Calculated properties

formula, space group, case, theory, remark, result
beta-Si3N4, P63/m, "Ti on Si's site next to interstitial H, charge +1, C1 symmetry, local vibrational mode: the 3rd highest of 4, a bend or wag of H across its bond to N", r2SCAN meta-GGA, -, vibrational frequency in the harmonic approximation 1224 1/cm; harmonic vibrational frequency with one ¹⁴N atom 1.07 Å from the defect's H replaced by ¹⁵N 1221 1/cm
amorphous indium gallium zinc oxide with an atomic ratio of In:Ga:Zn = 1:2:1, -, "Zn atom (bonded to 4 O; 3.53 Å from the defect) at an O vacancy (charge 0; the missing O was bonded to 3 Ga; nearest metals Ga at 1.5 Å, Ga at 1.7 Å, Ga at 2.6 Å, Ga at 3.4 Å and Zn at 3.4 Å)", r2SCAN meta-GGA, not checked against measurements; a learned potential made the glass; with the core hole its sign may differ, "Zn 1s binding energy shift in the initial-state approximation, relative to the Zn mean in the pristine film 0.26 eV; initial-state ΔBE(Zn 1s) vs. the same atom without the defect 0.10 eV"
isolated neutral Ru–Ir diatomic system, -, "zero of energy at infinitely separated atoms, lowest electronic state obtained", scalar-relativistic ωB97M-V, "not checked against measurements; lacks spin-orbit coupling, which matters here", interaction energy at a separation of 1.8 Å 0.266 eV; interaction energy at a separation of 2 Å -1.872 eV
gas-phase dissociative electron attachment e⁻ + SiMe3(NHSiMe3) → SiMe3⁻ + NHSiMe3, -, -, ωB97M-V//ωB97X-D3(BJ), not checked against measurements, thermochemical reaction threshold ΔE(0 K) 4.11 eV
amorphous Ga-Zn mixed oxide with a molar Ga-to-Zn ratio of 1:1, -, "Ga atom (with a share of the trapped electrons; neighbours O at 1.83, 1.85 and 1.92 Å; nearest metal Zn at 2.51 Å; 1.6 Å from the defect) at an O vacancy holding one H (charge -1; as H on metal; the missing O was bonded to 2 Ga and 2 Zn; nearest metals Ga at 1.5 Å, Ga at 1.6 Å, Zn at 1.9 Å, Zn at 2.4 Å and Zn at 2.9 Å)", HSE06 on r2SCAN geometries, "such values missed their lab check; a learned potential made the glass; metals trap two of the electrons, and in HSE06 such forms are almost never as stable as charge +1", quadrupole interaction constant C_Q of the ⁷¹Ga nucleus 19.5 MHz; electric-field-gradient (EFG) asymmetry η 0.49
gas-phase reaction Al(CH3CH(CH3)O)(CH3)2 + Si(OH)(OSiH3)3 → Al(OSi(OSiH3)3)(CH3CH(CH3)O)(CH3) + CH4, -, second reactant: a molecular model of a lone silanol; surface modeled: silica, ωB97M-V//ωB97X-D3(BJ), -, Eckart tunneling coefficient of the highest-lying transition state at 100 °C 1; Eckart tunneling coefficient of the highest-lying transition state at 200 °C 1; Eckart tunneling coefficient of the highest-lying transition state at 300 °C 1; Eckart tunneling coefficient of the highest-lying transition state at 400 °C 1
near-interface oxygen vacancy in a-SiO₂/a-InGaZnO₄, -, "2.2 Å into the amorphous InGaZnO4 from interface 2, total charge 0, reaction: the O vacancy + H2 → 2 H on its cations", r2SCAN meta-GGA, one path at one site in one model; an end point may not be fully relaxed; not checked against measurements, energy of the initial state with respect to the neutral site plus free H₂ 0.61 eV; saddle-point energy relative to the neutral site and H₂ at infinite separation 1.47 eV
"Si-doped t-HfO₂ (P42/nmc, 18.8% Si on cation sites)", -, "0 GPa, Hf₂₆Si₆O₆₄ quasirandom supercell, single configuration", r2SCAN+rVV10, "not checked against measurements; the tetragonal cell is distorted, and is tetragonal only on average", "isotropic aggregate bulk modulus, (K_V + K_R)/2 187 GPa; arithmetic mean of the Voigt and Reuss shear moduli 69 GPa"
a-SiO₂ with a surface OH coverage of 4.1 per nm², -, "tetrakis(tert-butoxo)hafnium adsorbed on a full inhibitor layer of trimethoxy(propyl)silane (bound by Si(nPr)(OMe)3 + H* → SiC5H13O2* + CH4O; 2.8 per nm²), less one molecule per cell,, supercell area of 1.45 nm²", ωB97M-V//r2SCAN+rVV10, not checked against measurements; crowded by its periodic images; one patch of a glass that a learned potential made; the slab has a lower form, non-dissociative adsorption energy (negative if bound) -1.14 eV
gas-phase reaction SnMe3(vinyl) → SnHMe3 + C2H2, -, -, r2SCAN-D4//PBE0-D3(BJ), not checked against measurements, one-step enthalpy of the transition state relative to the reactants at 298 K 303.3 kJ mol⁻¹
amorphous indium gallium zinc oxide with an atomic ratio of In:Ga:Zn = 2:1:1, -, "Zn atom (bonded to 4 O; 2.68 Å from the defect) at an O vacancy (charge +2; the missing O was bonded to 1 In, 1 Ga and 2 Zn; nearest metals Zn at 1.9 Å, Ga at 2.0 Å, In at 2.0 Å, Zn at 2.7 Å and Zn at 3.7 Å)", r2SCAN meta-GGA, "such values missed their lab check; a learned potential made the glass; includes a lasting rearrangement of the glass; the sign means little, as η is near 1", nuclear quadrupole coupling constant C_Q of ⁶⁷Zn 20.6 MHz; electric-field-gradient (EFG) asymmetry η 0.93
gas-phase dissociative electron attachment e⁻ + In(hfac) → In⁻ + hfac, -, hfac: hexafluoroacetylacetonato, PBE0-D3(BJ)//ωB97X-D3(BJ), not checked against measurements; an atom's spin-orbit lowering may be too small, thermochemical reaction threshold ΔE(0 K) 3.82 eV
"Si(100)-(2×1), with one H on each dimer atom", -, "etch step (*Si)SiCl3 → *SiCl + SiCl2(g) (SiCl2 leaving; once the site has reacted with 2 HCl), 1.18 nm² cell", HSE06-D3(BJ)//r2SCAN+rVV10, not checked against measurements, "reaction energy to the adsorbed products, before desorption 1.55 eV"
an O vacancy with added N near the interface of amorphous Al2O3 on amorphous InGa3Zn2O8, -, 0.8 Å into the amorphous InGa3Zn2O8 from interface 2, HISS, one site in one model; a metastable level in HSE06; the glass itself may hold the carrier; the same calculation in HSE06 missed its lab check, (+1/0) charge transition level above the VBM of amorphous InGa₃Zn₂O₈ 2.90 eV; (0/-1) charge transition level above the VBM of amorphous InGa₃Zn₂O₈ 3.01 eV
clean copper (111) surface, -, "reaction aniline → NHPh* + H* (dissociative adsorption), surface supercell of 0.88 nm²", r2SCAN+rVV10, not checked against measurements, "reactant adsorption energy (negative if bound) -1.18 eV; reaction energy relative to the separated reactants -0.62 eV; reaction energy at the most stable site found, from separated reactants to product -0.79 eV"
elementary step NH₃* + Br* ⟶ NH₂* + HBr* on Br-precovered Mo(110) at 6.2 Br per nm², -, A = 1.12 nm², harmonic transition-state theory on rev-vdW-DF2, "this method missed its lab check on clean surfaces' barriers; the barrier may be too high, as the path starts above the reactants' lowest state", "lg(k_f/s⁻¹) at 200 °C, site-normalised, unit coverages -8.5; lg(k_f/s⁻¹) at 300 °C, site-normalised, unit coverages -4.7; lg(k_f/s⁻¹) at 400 °C, site-normalised, unit coverages -2.1; log10(k_rev/s⁻¹) at 300 °C, per site at unit coverages 8.3"
m-ZrO₂, -, "point defect Y_Zr, growth conditions chosen to minimise the dopant's formation energy, chemical potentials of -8.3 eV (Y) and -9.04 eV (Zr) referenced to the elements", r2SCAN with HSE06 band edges, not checked against measurements, formation energy at the VBM for charge state -1 2.72 eV; energy of defect formation with the Fermi level at the gap centre 0.12 eV
HF₂⁻-induced splitting of the Si–N bond of the water-solvated silicon nitride cluster Si(NH₂)₃-NHSiH₃, -, "3 extra explicit H2O, [etchant] = 1 M, associative pathway", ωB97M-V/C-PCM//B3LYP-D4, "this method missed its lab check; in ωB97M-V/SMD it lies below a neighboring minimum, so is no barrier from that side", free energy of the hydrogen-transfer transition state TS2 with respect to the isolated reactants at 25 °C 41.1 kJ mol⁻¹
O segregant at the N-terminated Ir(111)/TiN(111) coincidence interface, -, "area per solute 1.02 nm², supercell with 16:13 surface cells, rotation angle 13.9°, in-plane strains in TiN of 0.8% and 0.8%", r2SCAN meta-GGA, "this method missed its lab check; an idealized interface, with no sites tried inside the TiN", "solute-induced change in the work of separation per solute atom in the Rice-Wang model, solute on the TiN side after fracture (negative = embrittling) -0.48 eV; solute-induced change in the work of separation per unit area, with the solute left on the TiN fracture surface -0.08 J/m²"
the 180° domain wall on (31-40) in wurtzite ZnO, -, "an IDB* with a kink every 3½ cells, whose step moves those kinks, at -1% biaxial strain across the polar axis", r2SCAN+rVV10, this method missed its lab check, expansion across the domain wall 8 pm
In-doped rutile TiO₂ with 1 In replacing Ti and 1 interstitial H per 8 formula units, -, "energetically most favorable arrangement found, stress-free (P1), referred to the ideal rutile cell with a ≤ b", r2SCAN+rVV10, this method missed its lab check; undoped rutile TiO2 comes out much too soft, frequency of the soft mode polarized along a 75 1/cm; soft TO mode frequency for E ∥ b 75 1/cm; soft-mode wavenumber along c 115 1/cm; relative weight of the soft mode in the phonon part of the permittivity (E ∥ a) 0.20; soft-mode share of the b-axis lattice permittivity 0.12; Δε_soft/ε_ion along c 0.16
periclase (MgO), -, "(Hᵢ–F_O) defect complex, charge 0, atom: F with 3 Mg at 1.89 Å, part of the defect", HSE06 ΔSCF on r2SCAN geometries, "such values missed their lab check, which had only other elements", F 1s BE shift referenced to the fluorine-on-oxygen defect with charge +1 -1.98 eV
Cl interstitial in amorphous In-Ga-Zn-O (In:Ga:Zn = 4:2:3), -, "site that at charge -1 holds Cl as chloride bridging one Zn cation at 2.39 Å and two In cations at 2.78 and 2.82 Å, Fermi energy at the conduction band bottom, half of one Cl₂ molecule as reference", HISS, a learned potential made the glass; not checked against measurements; one site in one model, formation energy in charge state -1 -1.83 eV
reaction between HCl and Zn(OH)(OGa(OH)₂(H₂O))(H₂O)₂ in water yielding Ga(OH)₃(H₂O) and ZnCl(OH)(H₂O)₂, -, "non-ionized species at 1 mol·L⁻¹ in pure water, solvent not modeled explicitly", LC-ωPBE-D3(BJ)/SMD//B3LYP-D4, checked against only a few measurements, change in Gibbs energy on reaction at 25 °C -38.0 kJ mol⁻¹